First-principles data

a single Pt adatom at an A step (with a square microfacet) of Ru(0001) by transition-state theory on RPBE with PBEsol's prefactor (remark: the same calculation in r2SCAN+rVV10 missed its lab check on barriers; the prefactor is assumed, and may be tenfold off) => push-out rate per path for descending the step at 25 °C 0.25 s⁻¹, push-out rate per path for descending the step at 100 °C 97 s⁻¹, push-out rate per path for descending the step at 250 °C 88000 s⁻¹, push-out rate per path for descending the step at 400 °C 3.9e+06 s⁻¹
single Ni adatom at a close-packed step on vicinal Ir(100) by transition-state theory on r²SCAN+rVV10 (remark: this method missed its lab check on barriers; functionals disagree on its spin; the prefactor is assumed, and may be tenfold off) => push-out rate per path for descending the step at 25 °C 3.2e-16 s⁻¹, push-out rate per path for descending the step at 100 °C 1.4e-10 s⁻¹, push-out rate per path for descending the step at 250 °C 0.00038 s⁻¹, push-out rate per path for descending the step at 400 °C 1.4 s⁻¹
single Sb adatom at a close-packed step on vicinal Al(100) by transition-state theory on r²SCAN+rVV10 (remark: this method missed its lab check on barriers; the prefactor is assumed, and may be tenfold off) => push-out rate per path for descending the step at 25 °C 5.4e-08 s⁻¹, push-out rate per path for descending the step at 100 °C 0.00046 s⁻¹, push-out rate per path for descending the step at 250 °C 14 s⁻¹, push-out rate per path for descending the step at 400 °C 4100 s⁻¹
Rh monomer at an A step (square microfacet) on Ag(111) by transition-state theory on RPBE with r²SCAN+rVV10's prefactor (remark: the same calculation in r2SCAN+rVV10 missed its lab check on barriers; the adatom is metastable, as it's lower once it enters or rearranges the surface; the prefactor is assumed, and may be tenfold off; only a scale, as the barrier is under 3 kT) => push-out rate per path for descending the step at 100 °C 1.1e+11 s⁻¹, push-out rate per path for descending the step at 250 °C 2.3e+11 s⁻¹, push-out rate per path for descending the step at 400 °C 3.3e+11 s⁻¹